When the (100) surface of IrCuZnGa (space group I-4m2) (9.5 Å film) is calculated with PBEsol, the surface energy σ is 1.71 J/m².
When a (111) slab of Rb2MnI6 (space group Fm-3m, No. 225) (19.2 Å thick) is calculated with WC (remark: doubtful: it includes the strain energy of another functional's geometry), the surface energy σ is 0.06 J/m².